Fd-3m ZrMo2(110) on Pnma CaSnO3(100) was studied in r2SCAN+rVV10 with HSE06 band edges (remark: this method failed a lab check: a barrier's change between two metals on one substrate), where its electron Schottky barrier equals -0.152 eV and its hole Schottky barrier equals 4.36 eV.
Within r2SCAN+rVV10 with HSE06 band edges, a film of Pt(111) on trigonal SiO2(01-11) (remark: this method failed a lab check: a barrier's change between two metals on one substrate) is found to have an electron Schottky barrier of 4.39 eV and a hole Schottky barrier of 3.47 eV. When Pt on SiO2 (amorphous) is measured, the Schottky barrier for electrons is 4.3 eV (film, 300 K, photoelectric threshold, metal into oxide, internal photoemission).
Within r2SCAN with HSE06 band edges, a Pd/AlP(001) stack (remark: this method failed a lab check: a barrier's change between two contacts on one III–V crystal; this method failed a lab check: a barrier's change between two nitrides or other such compounds on Si or Ge) is found to have an electron Schottky barrier of 0.867 eV and a hole Schottky barrier of 1.39 eV.
Ni(001)/HfO2(−111) (baddeleyite structure) was studied in r2SCAN+rVV10 with HSE06 band edges, where its electron Schottky barrier equals 2.06 eV. As measured, Ni on HfO2 has a Schottky barrier for electrons of 3.4 eV (ALD film on (100) Si, internal photoemission).
Within r2SCAN+rVV10 with HSE06 band edges, a film of Al(110) on KZnF3(110), lattice match 2 (remark: this method failed a lab check: a barrier's change between two metals on one substrate) is found to have an electron Schottky barrier of 2.21 eV and a hole Schottky barrier of 4.17 eV.
Within r2SCAN+rVV10 with HSE06 band edges, monolayer MoTe2 in contact with Sb(0001) (remark: this method failed a lab check: a barrier's change between two contacts, against spectra) is found to have an electron Schottky barrier of 0.341 eV and a hole Schottky barrier of 1.03 eV.
Within r2SCAN+rVV10 with HSE06 band edges, Fm-3m Co2FeAl(100) on Fd-3m ZnAl2O4(100), fit 2 (remark: this method failed a lab check: a barrier's change between two metals on one substrate) is found to have an electron Schottky barrier of 3.30 eV and a hole Schottky barrier of 2.74 eV.
Y3Ge5 on ZnSe(001) was studied in r2SCAN with HSE06 band edges (remark: this method failed a lab check: a barrier's change between two contacts on one III–V crystal; this method failed a lab check: a barrier's change between two nitrides or other such compounds on Si or Ge), where its electron Schottky barrier equals 1.09 eV and its hole Schottky barrier equals 1.21 eV.
a film of Fe4N(111) on K2Se(111) was studied in r2SCAN+rVV10 with HSE06 band edges (remark: this method failed a lab check: a barrier's change between two metals on one substrate), where its electron Schottky barrier equals 0.266 eV and its hole Schottky barrier equals 2.69 eV.
a film of Au(100) on tetragonal BaTiO3(100) was studied in r2SCAN+rVV10 with HSE06 band edges (remark: this method failed a lab check: a barrier's change between two metals on one substrate), where its electron Schottky barrier equals 0.156 eV and its hole Schottky barrier equals 3.13 eV.
a film of TaN(10-10) (P-62m) on ZnGa2O4(111) was studied in r2SCAN+rVV10 with HSE06 band edges (remark: this method failed a lab check: a barrier's change between two metals on one substrate), where its electron Schottky barrier equals 0.316 eV and its hole Schottky barrier equals 4.10 eV.
Within r2SCAN with HSE06 band edges, IrO2 on InAs(110) (remark: this method failed a lab check: a barrier's change between two contacts on one III–V crystal; this method failed a lab check: a barrier's change between two nitrides or other such compounds on Si or Ge) is found to have an electron Schottky barrier of -0.428 eV and a hole Schottky barrier of 0.677 eV.
Within r2SCAN+rVV10 with HSE06 band edges, a film of tetragonal YSi2(101) on AlN(10-10) (remark: this method failed a lab check: a barrier's change between two metals on one substrate) is found to have an electron Schottky barrier of 2.22 eV and a hole Schottky barrier of 3.43 eV.
Within r2SCAN+rVV10 with HSE06 band edges, a film of Ti2O(10-10) on CdO(100) (remark: this method failed a lab check: a barrier's change between two metals on one substrate) is found to have an electron Schottky barrier of -1.17 eV and a hole Schottky barrier of 2.04 eV.
monolayer HfS2 in contact with IrO2(110) was studied in r2SCAN+rVV10 with HSE06 band edges (remark: this method failed a lab check: a barrier's change between two contacts, against spectra), where its electron Schottky barrier equals 0.965 eV and its hole Schottky barrier equals 1.09 eV.
Zr(0001)/ThO2(111) (fluorite type) was studied in r2SCAN+rVV10 with HSE06 band edges, where its electron Schottky barrier equals 1.49 eV.
a film of TaIr3(100) on SrTiO3(100) was studied in r2SCAN+rVV10 with HSE06 band edges (remark: this method failed a lab check: a barrier's change between two metals on one substrate), where its electron Schottky barrier equals 0.336 eV and its hole Schottky barrier equals 3.00 eV.
Within r2SCAN+rVV10 with HSE06 band edges, a film of NbC(100) on BP(100) (remark: this method failed a lab check: a barrier's change between two metals on one substrate) is found to have an electron Schottky barrier of 1.26 eV and a hole Schottky barrier of 0.692 eV.
Within r2SCAN+rVV10 with HSE06 band edges, a film of FeRh(110) on 4H SiC(10-10) (remark: this method failed a lab check: a barrier's change between two metals on one substrate) is found to have an electron Schottky barrier of 1.83 eV and a hole Schottky barrier of 1.31 eV.
Within r2SCAN+rVV10 with HSE06 band edges, a film of CoAl(110) on Li2ZrF6(10-10) (remark: this method failed a lab check: a barrier's change between two metals on one substrate) is found to have an electron Schottky barrier of 2.90 eV and a hole Schottky barrier of 6.08 eV.
Within r2SCAN+rVV10 with HSE06 band edges, monolayer WSi2N4 in contact with Mg(0001) (remark: this method failed a lab check: a barrier's change between two contacts, against spectra) is found to have an electron Schottky barrier of 0.737 eV and a hole Schottky barrier of 1.96 eV.
Within r2SCAN+rVV10 with HSE06 band edges, P4/mmm Sr2Nb5O9(001) on Pnma SrHfO3(010) (remark: this method failed a lab check: a barrier's change between two metals on one substrate) is found to have an electron Schottky barrier of 1.07 eV and a hole Schottky barrier of 4.67 eV.
P63/mmc Hf2S(0001) on P63/mmc BN(0001) was studied in r2SCAN+rVV10 with HSE06 band edges (remark: this method failed a lab check: a barrier's change between two metals on one substrate), where its electron Schottky barrier equals 2.05 eV and its hole Schottky barrier equals 3.47 eV.
Within r2SCAN with HSE06 band edges, a NiSb/BeTe(110) stack (remark: this method failed a lab check: a barrier's change between two contacts on one III–V crystal; this method failed a lab check: a barrier's change between two nitrides or other such compounds on Si or Ge) is found to have an electron Schottky barrier of 1.76 eV and a hole Schottky barrier of 0.653 eV.